At the r2SCAN+rVV10 level, RbNaTcBr₆ [P3̄1c] shows a conduction-band effective mass parallel to the ab plane of 9.6 m₀ and an electron mass parallel to the c-axis of 24 m₀.
According to r2SCAN+rVV10, CeCd₂I₈ [C2/m] has an E_form of -0.9 eV/atom.
According to r2SCAN, Sr2Pt3AgSb4 [P-4m2] has a mean Bader charge on strontium atoms of 1.46 e, a mean Bader charge on platinum atoms of -1.11 e, a mean Bader charge on silver atoms of -0.18 e and a mean Bader charge on antimony atoms of 0.15 e.
At the r2SCAN level, Sr₂NiSbN [P4/mmm] shows an unscreened plasma frequency of 4.29 eV, a root-mean-square Fermi velocity of 7.04 ×10⁵ m/s, an electrical resistivity times electron MFP of 20.1 ×10⁻¹⁶ Ω m², an ωp,min of 0.99 eV, a largest principal plasma frequency of 7.29 eV and a figure of merit ρλ along the optimal transport axis of 7.04 ×10⁻¹⁶ Ω m².
According to HSE06, Na4Ac3NpS8 [R-3m] has a calculated band-gap energy of 2.2 eV.
According to r2SCAN, BiPuO₄ [I4₁/amd] has a bismuth site moment of -0.04 Bohr magnetons, a plutonium site moment of 3.23 Bohr magnetons and an oxygen site moment of -0.14 Bohr magnetons.
At the r2SCAN level, Sc₁₂Fe₆In [Im3̄] shows a number of interstitial electrons per formula unit of 0.22.
At the r2SCAN+rVV10 shifted to the HSE06 gap level, Tl₃NdDy₂Te₆ [C2/m] shows a refractive index extrapolated to infinite wavelength of 3.01, an electronic dielectric constant of 9.09, a n(589 nm) of 3.55, a Δn (long-wavelength limit) of 0.050, a Δn at 589 nm of 0.042 and a photon energy hν at the 1 per micron onset of direct absorption of 2.25 eV.